## AgAlP2S6 (C2)
r2SCAN and r2SCAN+rVV10 results
remark: signs depend on the cell's orientation
ions' part of the Pockels coefficient (r61): 0.18 pm/V
ions' part of the Pockels coefficient (r12): 0.16 pm/V
ions' part of the Pockels coefficient (r22): -0.13 pm/V
ions' part of the Pockels coefficient (r32): 0.39 pm/V
ions' part of the Pockels coefficient (r43): 0.03 pm/V
ions' part of the Pockels coefficient (r52): 0.01 pm/V

## Ga$_{4}$O$_{7}$Sn (Pmn2$_{1}$)
r2SCAN meta-GGA results
remark: signs depend on the cell's orientation
ions' part of the Pockels coefficient (r42): -1.98 pm/V
ions' part of the Pockels coefficient (r51): -1.52 pm/V
ions' part of the Pockels coefficient (r13): -1.02 pm/V
ions' part of the Pockels coefficient (r23): -0.96 pm/V
ions' part of the Pockels coefficient (r33): -1.54 pm/V

## hexagonal chromium disilicide
r2SCAN meta-GGA results
remark: signs depend on the cell's orientation
ions' part of the Pockels coefficient (r41): 0.29 pm/V

## F$_{7}$YZr (P2$_{1}$)
r2SCAN meta-GGA results
remark: signs depend on the cell's orientation
ions' part of the Pockels coefficient (r22): 0.56 pm/V
ions' part of the Pockels coefficient (r12): -0.22 pm/V
ions' part of the Pockels coefficient (r32): 0.21 pm/V
ions' part of the Pockels coefficient (r43): 0.09 pm/V
ions' part of the Pockels coefficient (r52): 0.06 pm/V
ions' part of the Pockels coefficient (r41): -0.07 pm/V